Relaxed structures from a DFT study of an N vacancy near the interface of pseudomorphic Al0.5Ga0.5N on GaN(0001)

They can include metastable forms and reference structures, such as a clean host or a free molecule. Learned potentials proposed many of the starting structures, and made any amorphous part.

A periodic cell (Al40Ga120N159, charge +1), relaxed in HSE06:
319
Lattice="12.7344 0 0 0 11.0283 0 0 0 25.6158" pbc="T T T"
N 3.179 1.841 0.66
N 6.368 1.836 0.718
N 9.546 1.836 0.676
N 12.733 1.839 0.722
N 1.59 4.591 0.66
N 4.758 4.586 0.686
N 7.95 4.592 0.673
N 11.141 4.596 0.719
N 6.359 7.346 0.673
N 3.181 7.354 0.719
N 9.548 7.352 0.72
N 12.729 7.351 0.675
N 1.592 10.111 0.72
N 4.771 10.107 0.675
N 7.957 10.108 0.721
N 11.137 10.108 0.677
Ga 4.782 0.909 1.341
Ga 7.965 0.918 1.35
Ga 11.129 0.913 1.338
Ga 3.175 3.673 1.334
Ga 6.369 3.675 1.34
Ga 9.539 3.671 1.337
Ga 1.584 6.444 1.342
Ga 4.775 6.435 1.34
Ga 7.951 6.429 1.335
Ga 6.362 9.183 1.336
Ga 9.552 9.191 1.349
Ga 12.723 9.189 1.339
Ga 1.583 0.917 1.355
Ga 12.724 3.672 1.354
Ga 11.141 6.437 1.351
Ga 3.187 9.195 1.352
N 1.592 0.92 3.298
N 4.768 0.918 3.289
N 7.957 0.919 3.3
N 11.138 0.918 3.293
N -0.001 3.677 3.298
N 3.176 3.673 3.281
N 6.361 3.677 3.289
N 9.545 3.674 3.291
N 1.586 6.429 3.289
N 4.772 6.428 3.29
N 7.953 6.431 3.29
N 11.141 6.434 3.3
N 3.182 9.19 3.3
N 6.361 9.187 3.291
N 9.549 9.191 3.3
N 12.73 9.189 3.293
Ga 3.181 1.837 3.939
Ga 6.364 1.838 3.932
Ga 9.548 1.838 3.938
Ga 12.729 1.836 3.936
Ga 1.589 4.595 3.939
Ga 4.771 4.593 3.933
Ga 7.955 4.595 3.934
Ga 11.136 4.595 3.935
Ga 3.181 7.35 3.933
Ga 6.364 7.35 3.934
Ga 9.546 7.351 3.934
Ga 12.73 7.352 3.939
Ga 1.588 10.107 3.936
Ga 4.774 10.107 3.938
Ga 7.955 10.107 3.934
Ga 11.139 10.109 3.939
N 3.181 1.839 5.889
N 6.364 1.838 5.886
N 9.548 1.838 5.891
N 12.732 1.838 5.889
N 1.59 4.594 5.889
N 4.771 4.594 5.886
N 7.955 4.594 5.888
N 11.14 4.594 5.889
N 3.181 7.351 5.886
N 6.363 7.351 5.888
N 9.547 7.351 5.889
N 12.732 7.352 5.891
N 1.589 10.109 5.889
N 4.773 10.109 5.89
N 7.955 10.108 5.889
N 11.14 10.109 5.891
Ga 1.589 0.918 6.529
Ga 4.773 0.919 6.528
Ga 7.955 0.918 6.528
Ga 11.14 0.918 6.529
Ga 3.181 3.676 6.53
Ga 6.364 3.675 6.528
Ga 9.547 3.676 6.528
Ga 12.731 3.675 6.529
Ga 1.59 6.433 6.529
Ga 4.772 6.432 6.528
Ga 7.956 6.432 6.527
Ga 11.139 6.432 6.529
Ga 3.181 9.189 6.528
Ga 6.365 9.189 6.528
Ga 9.547 9.189 6.528
Ga 12.732 9.19 6.529
N 1.59 0.919 8.486
N 4.773 0.919 8.482
N 7.956 0.919 8.485
N 11.141 0.919 8.483
N 3.181 3.676 8.483
N 6.364 3.676 8.484
N 9.548 3.676 8.482
N 12.732 3.676 8.485
N 1.59 6.433 8.483
N 4.772 6.432 8.485
N 7.957 6.433 8.482
N 11.14 6.433 8.485
N 3.181 9.189 8.485
N 6.365 9.19 8.482
N 9.548 9.19 8.485
N 12.733 9.19 8.483
Ga 3.183 1.838 9.12
Ga 6.364 1.837 9.121
Ga 9.55 1.839 9.118
Ga 12.731 1.837 9.122
Ga 1.591 4.596 9.12
Ga 4.772 4.594 9.122
Ga 7.958 4.596 9.118
Ga 11.139 4.594 9.122
Ga -0.001 7.353 9.119
Ga 3.18 7.351 9.122
Ga 6.366 7.352 9.118
Ga 9.547 7.351 9.121
Ga 1.589 10.108 9.122
Ga 4.774 10.109 9.119
Ga 7.955 10.108 9.121
Ga 11.142 10.11 9.119
N 3.184 1.84 11.076
N 6.363 1.837 11.081
N 9.552 1.839 11.075
N 12.731 1.837 11.081
N 1.593 4.596 11.076
N 4.771 4.594 11.081
N 7.96 4.596 11.075
N 11.139 4.594 11.081
N 0.001 7.354 11.076
N 3.18 7.351 11.081
N 6.368 7.353 11.075
N 9.547 7.351 11.081
N 1.588 10.108 11.082
N 4.776 10.111 11.075
N 7.955 10.108 11.08
N 11.144 10.111 11.075
Ga 1.592 0.92 11.708
Ga 4.772 0.918 11.719
Ga 7.959 0.92 11.707
Ga 11.139 0.918 11.718
Ga 0.001 3.677 11.708
Ga 3.18 3.675 11.719
Ga 6.368 3.677 11.708
Ga 9.547 3.675 11.718
Ga 1.588 6.432 11.719
Ga 4.776 6.435 11.708
Ga 7.955 6.432 11.717
Ga 11.143 6.434 11.707
Ga 3.184 9.192 11.708
Ga 6.363 9.189 11.718
Ga 9.551 9.191 11.706
Ga 12.731 9.189 11.719
N 1.622 0.938 13.665
N 4.745 0.903 13.688
N 7.989 0.938 13.663
N 11.113 0.903 13.688
N 0.031 3.695 13.665
N 3.153 3.659 13.689
N 6.397 3.695 13.664
N 9.521 3.66 13.687
N 1.562 6.416 13.688
N 7.928 6.416 13.687
N 4.805 6.452 13.664
N 11.174 6.452 13.664
N 3.214 9.209 13.665
N 6.336 9.174 13.687
N 9.581 9.209 13.662
N 12.705 9.174 13.688
Ga 0.003 1.841 14.281
Al 3.182 1.838 14.267
Ga 6.369 1.84 14.279
Al 9.55 1.838 14.265
Al 1.591 4.595 14.267
Ga 4.778 4.597 14.279
Al 7.958 4.595 14.265
Ga 11.146 4.597 14.279
Al -0.001 7.352 14.267
Ga 3.185 7.354 14.28
Al 6.366 7.352 14.265
Ga 9.553 7.354 14.277
Ga 1.594 10.113 14.28
Al 4.774 10.11 14.266
Ga 7.961 10.112 14.277
Al 11.142 10.11 14.265
N 3.152 1.822 16.168
N 9.52 1.821 16.164
N 0.031 1.857 16.245
N 6.396 1.856 16.242
N 1.561 4.578 16.168
N 4.804 4.613 16.242
N 7.928 4.577 16.165
N 11.174 4.612 16.242
N 6.335 7.335 16.165
N 12.704 7.335 16.167
N 3.212 7.37 16.243
N 9.581 7.37 16.238
N 1.621 10.13 16.243
N 4.744 10.093 16.166
N 7.989 10.127 16.238
N 11.111 10.092 16.164
Al 1.599 0.925 16.804
Ga 4.766 0.916 16.805
Al 7.966 0.923 16.797
Ga 11.135 0.915 16.801
Al 0.008 3.682 16.804
Ga 3.176 3.672 16.804
Al 6.374 3.681 16.799
Ga 9.543 3.672 16.801
Ga 1.583 6.428 16.806
Al 4.782 6.438 16.799
Ga 7.951 6.429 16.8
Al 11.148 6.438 16.798
Al 3.189 9.195 16.798
Ga 6.36 9.187 16.8
Al 9.557 9.194 16.797
Ga 12.726 9.187 16.802
N 1.632 0.945 18.708
N 7.995 0.94 18.695
N 0.041 3.7 18.708
N 6.402 3.698 18.7
N 4.81 6.453 18.7
N 11.178 6.455 18.697
N 3.219 9.212 18.698
N 9.586 9.212 18.695
N 4.742 0.905 18.775
N 11.114 0.903 18.766
N 3.155 3.661 18.774
N 9.522 3.659 18.766
N 1.562 6.413 18.775
N 7.929 6.417 18.764
N 6.337 9.174 18.765
N 12.705 9.175 18.767
Ga 0.008 1.844 19.329
Al 3.182 1.844 19.338
Ga 6.38 1.843 19.325
Al 9.547 1.836 19.327
Al 1.595 4.592 19.338
Ga 4.785 4.601 19.325
Al 7.957 4.595 19.326
Ga 11.151 4.603 19.327
Ga 3.193 7.361 19.325
Al 6.365 7.351 19.326
Ga 9.559 7.359 19.326
Al 12.728 7.352 19.327
Ga 1.601 10.116 19.327
Al 4.772 10.107 19.326
Ga 7.969 10.115 19.326
Al 11.137 10.108 19.326
N 9.518 1.819 21.223
N 7.926 4.576 21.223
N 6.333 7.332 21.223
N 12.699 7.335 21.225
N 4.742 10.09 21.224
N 11.107 10.091 21.223
N 3.156 1.836 21.257
N 0.032 1.858 21.298
N 6.402 1.855 21.293
N 1.575 4.573 21.258
N 4.81 4.615 21.305
N 11.178 4.614 21.296
N 3.215 7.375 21.294
N 9.582 7.371 21.293
N 1.625 10.133 21.296
N 7.991 10.127 21.292
Ga 4.78 0.909 21.846
Ga 1.582 6.444 21.846
Al 1.593 0.925 21.854
Al 7.969 0.92 21.857
Ga 11.131 0.914 21.856
Al 0.003 3.677 21.854
Ga 3.195 3.684 21.899
Al 6.382 3.675 21.851
Ga 9.543 3.67 21.852
Al 4.782 6.446 21.851
Ga 7.951 6.428 21.854
Al 11.146 6.439 21.857
Al 3.19 9.198 21.856
Ga 6.363 9.184 21.853
Al 9.556 9.193 21.858
Ga 12.722 9.191 21.851
N 1.625 0.944 23.756
N 4.758 0.883 23.812
N 7.996 0.936 23.755
N 11.11 0.904 23.818
N 0.034 3.695 23.756
N 6.395 3.688 23.75
N 9.511 3.654 23.815
N 1.549 6.438 23.813
N 7.923 6.41 23.816
N 4.8 6.451 23.751
N 11.175 6.454 23.756
N 3.218 9.213 23.756
N 6.336 9.161 23.815
N 9.585 9.211 23.755
N 12.695 9.18 23.815
Al 3.195 1.692 24.421
Ga 6.386 1.835 24.39
Al 9.546 1.834 24.395
Ga 12.73 1.838 24.395
Ga 4.789 4.602 24.357
Al 7.954 4.595 24.394
Ga 11.12 4.605 24.388
Al 1.466 4.679 24.421
Al 6.369 7.346 24.394
Ga 3.19 7.364 24.39
Ga 9.55 7.358 24.386
Al 12.709 7.371 24.396
Ga 1.589 10.094 24.389
Al 4.784 10.083 24.396
Ga 7.966 10.109 24.387
Al 11.132 10.112 24.396

A periodic cell (Al40Ga120N159, net moment 1 μB), relaxed in HSE06:
319
Lattice="12.7344 0 0 0 11.0283 0 0 0 25.6158" pbc="T T T"
N 3.181 1.874 0.616
N 0.003 1.848 0.718
N 9.553 1.847 0.681
N 6.374 1.853 0.725
N 1.602 4.599 0.672
N 7.969 4.606 0.685
N 11.153 4.605 0.724
N 0.006 7.358 0.678
N 3.194 7.368 0.728
N 6.377 7.373 0.687
N 9.56 7.363 0.726
N 1.597 10.122 0.722
N 4.775 10.126 0.675
N 7.967 10.124 0.725
N 11.145 10.116 0.679
N 4.812 4.627 0.786
Ga 1.602 0.939 1.328
Ga 4.771 0.938 1.314
Ga 7.967 0.933 1.347
Ga 11.14 0.924 1.331
Ga 0.01 3.685 1.343
Ga 3.202 3.698 1.325
Ga 9.553 3.683 1.334
Ga 1.598 6.445 1.333
Ga 7.96 6.442 1.338
Ga 11.154 6.445 1.347
Ga 3.193 9.207 1.346
Ga 6.368 9.207 1.335
Ga 9.559 9.203 1.347
Ga 12.733 9.197 1.333
Ga 6.392 3.691 1.361
Ga 4.795 6.466 1.367
N 1.602 0.933 3.286
N 4.772 0.932 3.279
N 7.965 0.929 3.303
N 11.146 0.926 3.292
N 0.008 3.686 3.298
N 3.187 3.683 3.288
N 6.381 3.683 3.316
N 9.556 3.684 3.295
N 1.596 6.44 3.292
N 7.962 6.442 3.299
N 11.15 6.443 3.302
N 4.782 6.453 3.319
N 0.003 9.198 3.293
N 3.189 9.203 3.301
N 6.369 9.203 3.296
N 9.557 9.2 3.303
Ga 0.005 1.846 3.924
Ga 6.369 1.844 3.93
Ga 9.556 1.848 3.933
Ga 3.188 1.85 3.931
Ga 1.599 4.603 3.931
Ga 4.782 4.605 3.925
Ga 7.968 4.605 3.94
Ga 11.148 4.603 3.93
Ga 0.006 7.361 3.933
Ga 3.186 7.365 3.935
Ga 6.375 7.367 3.94
Ga 9.555 7.361 3.932
Ga 1.595 10.121 3.924
Ga 4.779 10.124 3.929
Ga 7.963 10.119 3.931
Ga 11.147 10.118 3.933
N 0.004 1.844 5.885
N 3.186 1.845 5.888
N 6.368 1.842 5.89
N 9.554 1.845 5.891
N 1.596 4.602 5.889
N 4.778 4.602 5.888
N 7.964 4.603 5.896
N 11.147 4.601 5.889
N 0.004 7.359 5.89
N 3.184 7.36 5.893
N 6.372 7.361 5.896
N 9.555 7.359 5.891
N 1.594 10.118 5.885
N 4.778 10.118 5.888
N 7.962 10.116 5.89
N 11.146 10.116 5.891
Ga 1.594 0.926 6.523
Ga 4.777 0.926 6.525
Ga 7.961 0.925 6.524
Ga 11.146 0.925 6.523
Ga 0.003 3.681 6.523
Ga 3.188 3.683 6.523
Ga 6.369 3.682 6.522
Ga 9.555 3.682 6.526
Ga 1.594 6.439 6.525
Ga 4.778 6.439 6.523
Ga 7.963 6.441 6.528
Ga 11.146 6.439 6.524
Ga 0.004 9.197 6.523
Ga 3.185 9.199 6.523
Ga 6.369 9.199 6.525
Ga 9.553 9.196 6.525
N 1.592 0.922 8.483
N 4.776 0.923 8.482
N 7.959 0.922 8.484
N 11.144 0.923 8.48
N 0.001 3.679 8.483
N 3.184 3.679 8.481
N 6.367 3.679 8.483
N 9.552 3.679 8.483
N 1.592 6.436 8.482
N 4.776 6.436 8.483
N 7.96 6.437 8.484
N 11.143 6.436 8.484
N 0.001 9.194 8.48
N 3.184 9.194 8.483
N 6.367 9.195 8.483
N 9.551 9.193 8.485
Ga -0.001 1.84 9.118
Ga 3.185 1.842 9.115
Ga 6.367 1.841 9.118
Ga 9.553 1.841 9.116
Ga 1.593 4.598 9.115
Ga 4.775 4.598 9.117
Ga 7.961 4.598 9.115
Ga 11.142 4.597 9.118
Ga 0.002 7.356 9.115
Ga 3.183 7.355 9.117
Ga 6.369 7.356 9.115
Ga 9.551 7.355 9.119
Ga 1.591 10.112 9.118
Ga 4.777 10.113 9.116
Ga 7.958 10.112 9.119
Ga 11.144 10.113 9.115
N 3.184 1.839 11.072
N 6.364 1.837 11.078
N 9.552 1.839 11.073
N 12.73 1.837 11.078
N 1.593 4.596 11.072
N 4.771 4.594 11.077
N 7.96 4.596 11.073
N 11.139 4.594 11.078
N 0.001 7.353 11.072
N 3.18 7.351 11.077
N 6.368 7.353 11.073
N 9.547 7.351 11.079
N 1.588 10.108 11.078
N 4.776 10.11 11.073
N 7.955 10.108 11.079
N 11.143 10.111 11.072
Ga 1.592 0.92 11.704
Ga 4.772 0.918 11.716
Ga 7.959 0.92 11.705
Ga 11.138 0.917 11.716
Ga 0 3.677 11.705
Ga 3.18 3.675 11.716
Ga 6.367 3.677 11.705
Ga 9.547 3.675 11.717
Ga 1.588 6.432 11.716
Ga 4.776 6.434 11.705
Ga 7.955 6.431 11.717
Ga 11.143 6.434 11.706
Ga 3.184 9.19 11.704
Ga 6.364 9.188 11.716
Ga 9.551 9.191 11.706
Ga 12.73 9.188 11.716
N 1.619 0.933 13.659
N 4.743 0.898 13.683
N 7.987 0.934 13.66
N 11.108 0.899 13.683
N 0.027 3.692 13.659
N 3.15 3.656 13.683
N 6.395 3.692 13.659
N 9.517 3.656 13.684
N 1.559 6.413 13.683
N 4.803 6.448 13.659
N 7.925 6.412 13.685
N 11.17 6.448 13.661
N 3.211 9.204 13.659
N 6.335 9.169 13.684
N 9.578 9.205 13.66
N 12.7 9.169 13.683
Al 3.179 1.834 14.264
Ga 6.367 1.838 14.278
Al 9.546 1.835 14.266
Ga 12.733 1.837 14.276
Al 1.587 4.591 14.265
Ga 4.775 4.593 14.278
Al 7.954 4.591 14.268
Ga 11.141 4.593 14.28
Ga 3.184 7.349 14.28
Al 6.362 7.347 14.267
Al 12.73 7.347 14.266
Ga 9.55 7.35 14.279
Ga 1.591 10.106 14.276
Al 4.771 10.104 14.263
Ga 7.958 10.108 14.278
Al 11.138 10.105 14.265
N 3.147 1.812 16.159
N 9.513 1.815 16.162
N 0.022 1.851 16.234
N 6.393 1.852 16.236
N 1.554 4.57 16.16
N 4.798 4.605 16.235
N 7.92 4.57 16.165
N 11.166 4.606 16.238
N 6.329 7.325 16.164
N 12.698 7.326 16.162
N 3.209 7.36 16.238
N 9.575 7.363 16.238
N 1.616 10.117 16.232
N 4.739 10.082 16.158
N 7.983 10.121 16.237
N 11.105 10.085 16.161
Al 1.589 0.914 16.793
Ga 4.765 0.906 16.798
Al 7.959 0.918 16.801
Ga 11.128 0.909 16.804
Al 0.001 3.674 16.802
Ga 3.17 3.665 16.803
Al 6.363 3.676 16.808
Ga 9.535 3.666 16.809
Ga 1.578 6.42 16.807
Al 4.776 6.425 16.808
Ga 7.945 6.421 16.808
Al 11.143 6.43 16.802
Al 3.185 9.186 16.798
Ga 6.354 9.177 16.805
Al 9.551 9.188 16.801
Ga 12.72 9.178 16.803
N 1.613 0.926 18.683
N 7.987 0.933 18.696
N 0.029 3.69 18.698
N 6.385 3.693 18.706
N 4.802 6.434 18.705
N 11.17 6.445 18.697
N 3.213 9.201 18.692
N 9.579 9.203 18.696
N 4.745 0.888 18.754
N 11.104 0.895 18.764
N 3.143 3.643 18.759
N 9.51 3.653 18.77
N 1.556 6.404 18.767
N 7.922 6.406 18.767
N 6.332 9.16 18.763
N 12.695 9.162 18.762
Ga 0.003 1.836 19.33
Al 3.172 1.816 19.31
Ga 6.369 1.839 19.334
Al 9.538 1.83 19.334
Al 1.588 4.578 19.34
Al 7.94 4.585 19.342
Ga 11.146 4.592 19.338
Ga 3.188 7.349 19.334
Al 6.355 7.337 19.335
Al 12.723 7.339 19.331
Ga 9.553 7.35 19.335
Ga 1.594 10.104 19.328
Al 4.766 10.095 19.328
Ga 7.961 10.108 19.333
Al 11.131 10.1 19.331
Ga 4.757 4.58 19.365
N 3.142 1.754 21.183
N 9.509 1.815 21.227
N 1.556 4.566 21.235
N 7.904 4.568 21.237
N 6.326 7.319 21.226
N 12.694 7.323 21.223
N 4.741 10.072 21.22
N 11.102 10.085 21.224
N 0.024 1.851 21.293
N 6.391 1.855 21.297
N 4.756 4.584 21.338
N 11.168 4.604 21.302
N 3.21 7.365 21.294
N 9.576 7.365 21.297
N 1.612 10.108 21.288
N 7.984 10.124 21.295
Al 1.587 0.902 21.846
Ga 4.765 0.898 21.838
Ga 1.583 6.422 21.849
Al 7.957 0.922 21.865
Ga 11.126 0.911 21.86
Al 0.009 3.674 21.867
Al 6.342 3.678 21.886
Ga 9.529 3.668 21.865
Al 4.77 6.425 21.875
Ga 7.942 6.423 21.867
Al 11.143 6.43 21.864
Al 3.185 9.187 21.86
Ga 6.355 9.173 21.861
Al 9.551 9.191 21.864
Ga 12.717 9.175 21.858
Ga 3.12 3.575 21.973
N 1.602 0.911 23.746
N 4.744 0.905 23.803
N 11.106 0.908 23.82
N 7.988 0.955 23.761
N 0.063 3.708 23.768
N 6.365 3.72 23.781
N 9.512 3.665 23.825
N 1.564 6.433 23.811
N 7.929 6.423 23.827
N 4.833 6.508 23.761
N 11.179 6.455 23.76
N 3.217 9.22 23.757
N 6.341 9.189 23.822
N 9.585 9.218 23.76
N 12.691 9.167 23.819
Al 3.162 1.789 24.327
Ga 0.004 1.845 24.383
Al 9.543 1.846 24.397
Ga 6.365 1.865 24.389
Al 1.605 4.642 24.402
Al 7.941 4.604 24.403
Ga 11.148 4.604 24.39
Ga 4.706 4.655 24.434
Ga 3.203 7.365 24.39
Al 6.378 7.373 24.403
Ga 9.558 7.362 24.389
Al 12.726 7.355 24.395
Ga 1.589 10.094 24.387
Al 4.774 10.11 24.391
Ga 7.967 10.129 24.387
Al 11.137 10.114 24.395

A periodic cell (Al40Ga120N159, charge -1), relaxed in HSE06:
319
Lattice="12.7344 0 0 0 11.0283 0 0 0 25.6158" pbc="T T T"
N 1.647 4.564 0.569
N 0.024 1.833 0.72
N 3.204 1.809 0.735
N 6.398 1.829 0.742
N 9.571 1.832 0.685
N 7.993 4.588 0.698
N 11.172 4.596 0.726
N 0.014 7.343 0.674
N 3.205 7.345 0.727
N 6.386 7.344 0.692
N 9.568 7.349 0.73
N 1.609 10.104 0.728
N 4.793 10.095 0.691
N 7.978 10.101 0.731
N 11.156 10.104 0.685
N 4.843 4.607 0.837
Ga 1.614 0.912 1.348
Ga 4.803 0.901 1.349
Ga 7.988 0.912 1.348
Ga 11.161 0.915 1.327
Ga 0.051 3.68 1.302
Ga 3.228 3.667 1.315
Ga 9.578 3.668 1.335
Ga 1.612 6.401 1.285
Ga 7.97 6.422 1.338
Ga 11.165 6.433 1.34
Ga 0.014 9.18 1.325
Ga 3.202 9.182 1.342
Ga 6.381 9.175 1.334
Ga 9.572 9.188 1.346
Ga 6.416 3.668 1.378
Ga 4.804 6.435 1.358
N 1.605 0.913 3.311
N 4.796 0.909 3.312
N 7.982 0.912 3.31
N 11.159 0.914 3.294
N 0.028 3.677 3.276
N 3.194 3.67 3.296
N 6.401 3.664 3.337
N 9.573 3.669 3.301
N 1.604 6.417 3.267
N 4.792 6.442 3.326
N 7.974 6.427 3.305
N 11.159 6.431 3.301
N 0.013 9.182 3.292
N 3.197 9.187 3.305
N 6.383 9.184 3.302
N 9.569 9.186 3.306
Ga 0.016 1.84 3.918
Ga 3.2 1.835 3.925
Ga 6.388 1.827 3.942
Ga 9.571 1.833 3.932
Ga 1.612 4.59 3.925
Ga 4.793 4.591 3.915
Ga 7.985 4.591 3.942
Ga 11.168 4.589 3.916
Ga 0.021 7.343 3.917
Ga 3.191 7.345 3.921
Ga 6.384 7.35 3.94
Ga 9.566 7.347 3.928
Ga 1.604 10.104 3.927
Ga 4.79 10.1 3.935
Ga 7.974 10.103 3.931
Ga 11.161 10.105 3.928
N 0.009 1.839 5.885
N 3.195 1.835 5.891
N 6.38 1.831 5.903
N 9.563 1.835 5.894
N 1.602 4.593 5.888
N 4.786 4.591 5.888
N 7.975 4.594 5.902
N 11.157 4.592 5.883
N 0.012 7.348 5.883
N 3.188 7.349 5.889
N 9.563 7.35 5.892
N 6.38 7.351 5.901
N 1.601 10.106 5.891
N 4.785 10.103 5.897
N 7.97 10.105 5.894
N 11.154 10.107 5.89
Ga 1.601 0.918 6.516
Ga 4.784 0.915 6.522
Ga 7.971 0.915 6.527
Ga 11.155 0.917 6.519
Ga 0.011 3.674 6.52
Ga 3.195 3.674 6.516
Ga 6.377 3.674 6.52
Ga 9.566 3.674 6.522
Ga 1.6 6.43 6.52
Ga 4.782 6.429 6.516
Ga 7.971 6.432 6.526
Ga 11.155 6.429 6.516
Ga 0.01 9.186 6.517
Ga 3.191 9.185 6.521
Ga 6.377 9.188 6.526
Ga 9.562 9.188 6.522
N 1.594 0.919 8.48
N 4.779 0.918 8.483
N 7.964 0.918 8.488
N 11.147 0.918 8.48
N 0.004 3.676 8.482
N 3.187 3.676 8.478
N 6.371 3.676 8.484
N 9.557 3.675 8.482
N 1.595 6.433 8.48
N 4.778 6.433 8.482
N 7.964 6.433 8.485
N 11.146 6.432 8.48
N 0.003 9.189 8.478
N 3.187 9.189 8.483
N 6.371 9.191 8.485
N 9.554 9.19 8.484
Ga 0.003 1.837 9.114
Ga 3.187 1.839 9.111
Ga 6.369 1.837 9.115
Ga 9.556 1.838 9.114
Ga 1.597 4.595 9.111
Ga 4.777 4.594 9.113
Ga 7.963 4.595 9.112
Ga 11.145 4.595 9.115
Ga 0.004 7.352 9.111
Ga 3.185 7.351 9.114
Ga 6.37 7.352 9.113
Ga 9.554 7.351 9.116
Ga 1.593 10.108 9.112
Ga 4.779 10.11 9.114
Ga 7.961 10.108 9.119
Ga 11.147 10.109 9.112
N 3.183 1.841 11.068
N 6.362 1.838 11.076
N 9.55 1.841 11.071
N 12.729 1.838 11.074
N 1.591 4.599 11.069
N 4.77 4.596 11.074
N 7.958 4.598 11.07
N 11.136 4.596 11.075
N -0.001 7.356 11.069
N 3.178 7.353 11.075
N 6.366 7.356 11.071
N 9.545 7.353 11.076
N 1.586 10.11 11.073
N 4.775 10.112 11.071
N 7.953 10.109 11.079
N 11.141 10.112 11.069
Ga 1.591 0.922 11.701
Ga 4.77 0.92 11.715
Ga 7.956 0.922 11.706
Ga 11.136 0.92 11.714
Ga 3.178 3.677 11.713
Ga 6.365 3.679 11.704
Ga 9.543 3.677 11.714
Ga 12.732 3.679 11.701
Ga 1.586 6.435 11.713
Ga 4.774 6.436 11.702
Ga 7.952 6.434 11.715
Ga 11.14 6.437 11.701
Ga 3.182 9.194 11.703
Ga 6.361 9.191 11.717
Ga 9.549 9.194 11.705
Ga 12.729 9.193 11.713
N 1.614 0.941 13.652
N 4.737 0.906 13.681
N 7.979 0.941 13.659
N 11.101 0.906 13.678
N 0.019 3.698 13.654
N 3.143 3.663 13.677
N 6.387 3.697 13.656
N 9.507 3.662 13.679
N 1.552 6.423 13.678
N 7.918 6.42 13.681
N 4.798 6.455 13.654
N 11.162 6.457 13.653
N 3.206 9.215 13.656
N 6.327 9.177 13.683
N 9.571 9.213 13.658
N 12.695 9.181 13.678
Al 3.173 1.842 14.264
Ga 6.359 1.845 14.284
Al 9.538 1.841 14.266
Ga 12.728 1.841 14.273
Al 1.58 4.6 14.26
Ga 4.768 4.601 14.278
Al 7.944 4.598 14.268
Ga 11.131 4.603 14.272
Ga 3.18 7.361 14.276
Al 6.354 7.355 14.269
Ga 9.541 7.358 14.28
Al 12.721 7.36 14.26
Ga 1.586 10.117 14.28
Al 4.765 10.115 14.27
Ga 7.95 10.115 14.283
Al 11.131 10.114 14.266
N 12.681 7.347 16.149
N 3.138 1.826 16.154
N 9.502 1.824 16.158
N 0.015 1.855 16.224
N 6.38 1.862 16.239
N 1.54 4.586 16.151
N 4.787 4.618 16.229
N 7.905 4.582 16.161
N 11.148 4.621 16.223
N 6.317 7.338 16.162
N 3.204 7.38 16.228
N 9.561 7.376 16.234
N 1.609 10.135 16.234
N 4.73 10.099 16.164
N 7.971 10.131 16.238
N 11.095 10.098 16.159
Al 1.587 0.932 16.807
Ga 4.748 0.923 16.819
Al 7.948 0.928 16.807
Ga 11.119 0.921 16.808
Ga 3.158 3.678 16.804
Al 6.349 3.687 16.814
Ga 9.521 3.677 16.807
Al 12.714 3.682 16.781
Ga 1.567 6.447 16.788
Al 4.764 6.437 16.812
Ga 7.931 6.434 16.813
Al 11.131 6.445 16.798
Al 3.176 9.202 16.808
Ga 6.341 9.188 16.816
Al 9.541 9.2 16.805
Ga 12.712 9.197 16.809
N 7.975 0.942 18.698
N 1.616 0.955 18.699
N 3.115 3.673 18.747
N 6.365 3.704 18.704
N 12.724 3.694 18.657
N 4.786 6.447 18.703
N 1.539 6.451 18.728
N 11.156 6.464 18.687
N 3.201 9.221 18.699
N 9.568 9.217 18.697
N 4.721 0.915 18.773
N 11.093 0.91 18.762
N 9.489 3.664 18.759
N 7.904 6.422 18.767
N 6.315 9.172 18.772
N 12.689 9.193 18.763
Al 9.526 1.842 19.339
Ga 6.357 1.851 19.348
Ga 12.73 1.854 19.335
Al 1.536 4.619 19.276
Al 7.921 4.596 19.34
Ga 11.125 4.608 19.33
Ga 3.176 7.363 19.341
Ga 9.537 7.363 19.339
Al 12.709 7.366 19.328
Al 4.751 10.117 19.345
Ga 7.948 10.117 19.345
Al 11.12 10.117 19.338
Al 3.159 1.87 19.365
Ga 4.733 4.591 19.386
Al 6.331 7.343 19.354
Ga 1.59 10.134 19.351
N 1.409 4.657 21.104
N 9.502 1.822 21.229
N 7.891 4.577 21.223
N 6.297 7.314 21.246
N 12.664 7.373 21.216
N 4.729 10.094 21.231
N 11.091 10.105 21.228
N 0.022 1.867 21.294
N 3.142 1.863 21.252
N 6.392 1.853 21.299
N 4.739 4.581 21.338
N 11.118 4.627 21.284
N 3.199 7.372 21.299
N 9.555 7.377 21.296
N 7.972 10.122 21.302
N 1.619 10.154 21.314
Al 12.697 3.703 21.834
Ga 1.545 6.447 21.831
Ga 4.75 0.931 21.869
Al 7.954 0.92 21.875
Ga 11.127 0.928 21.867
Al 1.616 0.967 21.894
Al 6.337 3.677 21.889
Ga 9.506 3.678 21.869
Al 4.743 6.387 21.914
Ga 7.925 6.422 21.873
Al 11.128 6.45 21.859
Al 3.183 9.195 21.875
Ga 6.337 9.171 21.875
Al 9.545 9.198 21.869
Ga 12.716 9.212 21.868
Ga 2.961 3.754 22.039
N 12.713 3.702 23.733
N 4.802 0.844 23.821
N 8.022 0.912 23.768
N 11.134 0.904 23.825
N 1.712 1.008 23.794
N 6.504 3.664 23.76
N 9.531 3.652 23.828
N 4.79 6.339 23.805
N 1.536 6.45 23.795
N 7.934 6.402 23.832
N 11.175 6.468 23.756
N 6.339 9.12 23.833
N 3.231 9.192 23.769
N 9.597 9.21 23.764
N 12.717 9.202 23.828
Al 1.578 4.594 24.221
Ga 6.404 1.831 24.392
Al 9.566 1.832 24.396
Ga 0.041 1.857 24.378
Al 7.981 4.584 24.409
Ga 11.138 4.609 24.385
Ga 3.204 7.313 24.382
Al 6.341 7.282 24.405
Ga 9.553 7.357 24.389
Al 12.73 7.372 24.387
Ga 1.634 10.144 24.389
Al 4.791 10.073 24.402
Ga 7.965 10.089 24.39
Al 11.15 10.116 24.398
Al 3.355 1.907 24.456
Ga 4.748 4.301 24.474
